Q: What does DFT-r2SCAN give for SiSe2 in I-42d?
A: The highest phonon frequency at q = 0 for the cell used in the calculation is 448.5 cm^-1.

Task: estimate the DFT-PBEsol result for MgTi3C in Pm-3m.
Answer: mean density of states in a window of roughly ±0.2 eV centred on EF 0.593 states/eV per atom, G_Hill 104.3 GPa, Young's modulus (Voigt–Reuss–Hill average) 251.0 GPa, second-order elastic constant C11 305.3 GPa, second-order elastic constant C12 58.99 GPa and second-order elastic constant C44 93.31 GPa

Task: estimate the DFT-r2SCAN result for Na2PbHgCl6 in R3 (+1.5% uniaxial strain along [1-100], other dimensions held) (remark: without LO-TO splitting).
Answer: top zone-centre optical mode 237 cm^-1

Task: estimate the DFT-PBEsol result for CdVPd2 in P4/mmm.
Answer: K0 170 GPa